Q: What does PBEsol+DMFT give for Fe<sub>3</sub>Rh<sub>5</sub> (P4/mmm)?
A: The maximum long-time d-shell magnetic moment in the paramagnetic phase is 1.940 Bohr magnetons, the largest instantaneous d-shell moment m<sub>inst</sub> is 2.495 Bohr magnetons and the QP mass enhancement is 3.321.

Q: What does PBEsol+DMFT give for Ni<sub>2</sub>Co<sub>4</sub>Al<sub>3</sub> (P-3m1)?
A: The maximum long-time d-shell magnetic moment in the paramagnetic phase is 0.598 Bohr magnetons, the largest instantaneous d-shell moment m<sub>inst</sub> is 1.479 Bohr magnetons and the QP mass enhancement is 2.033.

Q: What does PBEsol+DMFT give for TaRu<sub>2</sub>Al<sub>5</sub> (I4/mmm)?
A: The maximum long-time d-shell magnetic moment in the paramagnetic phase is 0.080 Bohr magnetons, the largest instantaneous d-shell moment m<sub>inst</sub> is 1.360 Bohr magnetons and the QP mass enhancement is 1.066.

Q: What does PBEsol+DMFT give for HfCoGa<sub>2</sub> (Cmcm) (-1% biaxial strain parallel to (100))?
A: The maximum long-time d-shell magnetic moment in the paramagnetic phase is 0.123 Bohr magnetons, the largest instantaneous d-shell moment m<sub>inst</sub> is 1.394 Bohr magnetons and the QP mass enhancement is 1.207.

Q: What does PBEsol+DMFT give for Hf<sub>2</sub>Nb<sub>2</sub>B<sub>3</sub> (C2/m)?
A: The maximum long-time d-shell magnetic moment in the paramagnetic phase is 0.090 Bohr magnetons, the largest instantaneous d-shell moment m<sub>inst</sub> is 1.673 Bohr magnetons and the QP mass enhancement is 1.044.

Q: What does PBEsol+DMFT give for MnFe<sub>5</sub>Ga<sub>2</sub> (I4/mmm)?
A: The maximum long-time d-shell magnetic moment in the paramagnetic phase is 2.465 Bohr magnetons and the largest instantaneous d-shell moment m<sub>inst</sub> is 2.928 Bohr magnetons.

Q: What does PBEsol+DMFT give for Ti3GaN (Cmcm)?
A: The maximum long-time d-shell magnetic moment in the paramagnetic phase is 0.123 Bohr magnetons, the largest instantaneous d-shell moment m<sub>inst</sub> is 1.582 Bohr magnetons and the QP mass enhancement is 1.198.

Q: What does PBEsol+DMFT give for FeCo3Au3 (Cm) (-1.5% uniaxial strain along [100])?
A: The maximum long-time d-shell magnetic moment in the paramagnetic phase is 2.478 Bohr magnetons and the largest instantaneous d-shell moment m<sub>inst</sub> is 2.725 Bohr magnetons.

Q: What does PBEsol+DMFT give for MoO<sub>2</sub> (Pa-3) (in the unit cell of RuO<sub>2</sub>)?
A: The maximum long-time d-shell magnetic moment in the paramagnetic phase is 1.299 Bohr magnetons, the largest instantaneous d-shell moment m<sub>inst</sub> is 1.997 Bohr magnetons and the QP mass enhancement is 3.282.

Task: estimate the PBEsol+DMFT result for Co3CuAl4 (P3m1).
Answer: maximum long-time d-shell magnetic moment in the paramagnetic phase 0.619 Bohr magnetons, largest instantaneous d-shell moment m<sub>inst</sub> 1.540 Bohr magnetons and QP mass enhancement 1.858

Q: What does PBEsol+DMFT give for Mn<sub>2</sub>FeCoC<sub>4</sub> (I-4)?
A: The maximum long-time d-shell magnetic moment in the paramagnetic phase is 0.704 Bohr magnetons, the largest instantaneous d-shell moment m<sub>inst</sub> is 1.988 Bohr magnetons and the QP mass enhancement is 1.915.

Q: What does PBEsol+DMFT give for V<sub>2</sub>Mo<sub>5</sub> (C2/m)?
A: The maximum long-time d-shell magnetic moment in the paramagnetic phase is 0.103 Bohr magnetons, the largest instantaneous d-shell moment m<sub>inst</sub> is 1.819 Bohr magnetons and the QP mass enhancement is 1.144.